* HfSeTe (#156), +2% uniaxial deformation along [11-20]: PBE+D3(BJ) D(E) averaged from about 0.2 eV below to about 0.2 eV above EF 0.221 states/eV per atom, ΔE vs. the undeformed cell 2.974 meV atom⁻¹, longitudinal stress in uniaxial tension (+) or compression (−) 1.762 GPa
* MnCoPtNi5 (Pmmm): optB88-vdW D(E) averaged from about 0.2 eV below to about 0.2 eV above EF 1.306 states/eV per atom, degree of spin polarisation around EF -42.06 %, largest local spin magnetic moment μ_spin 3.273 μ_B
* AlCoIrTi (#99), cell parameters taken from TiCoNiAl: DFT (PBE) D(E) averaged from about 0.2 eV below to about 0.2 eV above EF 0.628 states/eV per atom, mean Fermi speed 2.581 10⁵ m/s, polarization-averaged intraband plasma energy 3.057 eV, unscreened plasma energy in the basal plane 3.536 eV, unscreened plasma frequency along c 1.739 eV, product of resistivity and electron mean free path, averaged over directions 16.61 10⁻¹⁶ Ω m²
* WC-type molybdenum mononitride (#187), +2% uniaxial deformation along [1-100]: DFT (PBEsol) D(E) averaged from about 0.2 eV below to about 0.2 eV above EF 0.541 states/eV per atom, mean Fermi speed 6.256 10⁵ m/s, ΔE vs. the undeformed cell 6.518 meV atom⁻¹, longitudinal stress in uniaxial tension (+) or compression (−) 10.47 GPa
* ordered Sn0.1Ge0.9 (#160): r2SCAN meta-GGA (remark: doubtful) D(E) averaged from about 0.2 eV below to about 0.2 eV above EF 0.025 states/eV per atom
* bcc elemental iron: rSCAN D(E) averaged from about 0.2 eV below to about 0.2 eV above EF 0.761 states/eV per atom, mean Fermi speed 4.367 10⁵ m/s, degree of spin polarisation around EF -68.21 %, largest local spin magnetic moment μ_spin 2.681 μ_B; vs expt.: ordered moment = 2.18 μB (for Fe, net of 3d and 4s parts, neutron diffraction)
* Ta3BC2 (I4/mmm), at 16 GPa: DFT (PBE) D(E) averaged from about 0.2 eV below to about 0.2 eV above EF 0.310 states/eV per atom
* ordered Sn0.375Si0.625 (#160), +0.8% biaxial strain parallel to (0001): DFT-LDA D(E) averaged from about 0.2 eV below to about 0.2 eV above EF 0.039 states/eV per atom, ΔE vs. the undeformed cell 1.479 meV atom⁻¹, mean in-plane normal stress in the tension-positive convention 1.215 GPa
* CuPt-ordered GaAs0.5Sb0.5 (#160): DFT (PBE) (remark: doubtful) D(E) averaged from about 0.2 eV below to about 0.2 eV above EF 0.031 states/eV per atom
* CaF2-type cobalt disilicide: WC D(E) averaged from about 0.2 eV below to about 0.2 eV above EF 0.339 states/eV per atom, mean Fermi speed 7.522 10⁵ m/s
* Ga3PdSr (#63), +3% uniaxial deformation along [100]: r2SCAN meta-GGA D(E) averaged from about 0.2 eV below to about 0.2 eV above EF 0.275 states/eV per atom, ΔE vs. the undeformed cell 4.642 meV atom⁻¹, longitudinal stress in uniaxial tension (+) or compression (−) 2.377 GPa
* AsNbPTa (#44), +6.75% shear, axes [001] and [010]: BLYP (remark: doubtful) D(E) averaged from about 0.2 eV below to about 0.2 eV above EF 0.115 states/eV per atom
* tetragonal chromium monoboride, -0.5% uniaxial deformation along [100]: DFT (PBE) D(E) averaged from about 0.2 eV below to about 0.2 eV above EF 0.511 states/eV per atom
* yttrium(III) hydride (#225), +1.2% biaxial strain parallel to (001): DFT (PBEsol) D(E) averaged from about 0.2 eV below to about 0.2 eV above EF 0.083 states/eV per atom, ΔE vs. the undeformed cell -0.039 meV atom⁻¹, mean in-plane normal stress in the tension-positive convention 0.313 GPa
* PbSnCdSe3 (I4mm): RPBE D(E) averaged from about 0.2 eV below to about 0.2 eV above EF 0.054 states/eV per atom
* Nb2S2SeTe (#156): rev-vdW-DF2 D(E) averaged from about 0.2 eV below to about 0.2 eV above EF 0.918 states/eV per atom
* CoNiPbS4 (#8): DFT (PBE) D(E) averaged from about 0.2 eV below to about 0.2 eV above EF 0.542 states/eV per atom
* B2 AuMg (#221), +3% (111) biaxial strain, out-of-plane dimension fixed: DFT (PBE) D(E) averaged from about 0.2 eV below to about 0.2 eV above EF 0.298 states/eV per atom, mean Fermi speed 13.17 10⁵ m/s, ΔE vs. the undeformed cell 17.87 meV atom⁻¹, mean in-plane normal stress in the tension-positive convention 4.970 GPa
* titanium(IV) carbide (#194), +2% biaxial strain parallel to (10-10): WC D(E) averaged from about 0.2 eV below to about 0.2 eV above EF 0.118 states/eV per atom
* AgCu5Sn2 (#25): r2SCAN meta-GGA D(E) averaged from about 0.2 eV below to about 0.2 eV above EF 0.236 states/eV per atom
* HfN2W (#156): PW91 D(E) averaged from about 0.2 eV below to about 0.2 eV above EF 0.254 states/eV per atom, mean Fermi speed 2.297 10⁵ m/s
* Ge2HfSi2Ti3 (#25): SCAN D(E) averaged from about 0.2 eV below to about 0.2 eV above EF 0.463 states/eV per atom
* ordered Sn0.125Ge0.625Si0.25 (#160): DFT (PBE) (remark: doubtful) D(E) averaged from about 0.2 eV below to about 0.2 eV above EF 0.027 states/eV per atom
* CoNiRuSi6 (#107), at 4.5 gigapascals: DFT (PBEsol) D(E) averaged from about 0.2 eV below to about 0.2 eV above EF 0.343 states/eV per atom
* Co2CuAl (P3m1): PW91 D(E) averaged from about 0.2 eV below to about 0.2 eV above EF 0.855 states/eV per atom, mean Fermi speed 2.703 10⁵ m/s, degree of spin polarisation around EF -57.37 %, largest local spin magnetic moment μ_spin 1.754 μ_B
* BaCrO3 (#221), cell parameters taken from BaMoO3: DFT (PBEsol) D(E) averaged from about 0.2 eV below to about 0.2 eV above EF 0.765 states/eV per atom, degree of spin polarisation around EF 99.93 %, modulus of rigidity (Hill average) 54.92 GPa, Hill-averaged Young's modulus 141.9 GPa, elastic stiffness c11 138.5 GPa, elastic stiffness c12 101.2 GPa
* ScCrH2 (Pmmm), +2% uniaxial strain along [001], other dimensions held: DFT (PBEsol) D(E) averaged from about 0.2 eV below to about 0.2 eV above EF 0.447 states/eV per atom, mean Fermi speed 3.096 10⁵ m/s, degree of spin polarisation around EF -11.25 %, largest local spin magnetic moment μ_spin 1.758 μ_B, ΔE vs. the undeformed cell 2.036 meV atom⁻¹, longitudinal stress in uniaxial tension (+) or compression (−) 3.011 GPa
* alpha-molybdenum diboride: DFT (PBEsol) D(E) averaged from about 0.2 eV below to about 0.2 eV above EF 0.485 states/eV per atom, mean Fermi speed 6.523 10⁵ m/s
* O6ReW (#123): DFT (PBE) D(E) averaged from about 0.2 eV below to about 0.2 eV above EF 0.167 states/eV per atom
* Al2NiRu (#123): WC D(E) averaged from about 0.2 eV below to about 0.2 eV above EF 0.352 states/eV per atom, mean Fermi speed 5.282 10⁵ m/s
* sodium titanium disulfide (#166): r2SCAN meta-GGA D(E) averaged from about 0.2 eV below to about 0.2 eV above EF 0.566 states/eV per atom, mean Fermi speed 3.392 10⁵ m/s
* copper (#139): PBE+D3(BJ) D(E) averaged from about 0.2 eV below to about 0.2 eV above EF 0.305 states/eV per atom